Simulation summary

Within HISS, PbSn3Te3Se (Amm2) is found to have a calculated smallest direct gap of 0.323 eV.
Within DFT-r2SCAN, PdHfGe (P6_3mc, No. 186) is found to have a volume of 17.4 Å³/atom.
Ru2YGeSi (I4mm, No. 107) was studied in optB86b-vdW (remark: doubtful: the average over energy may be far from the value at the Fermi level itself, and can even change the other way), where its density of states within about 0.2 eV of the Fermi level equals 0.540 states/eV per atom.
Within r²SCAN+rVV10, PbNi2Sc2 (Immm, No. 71) is found to have a formation energy of -0.44 eV/atom.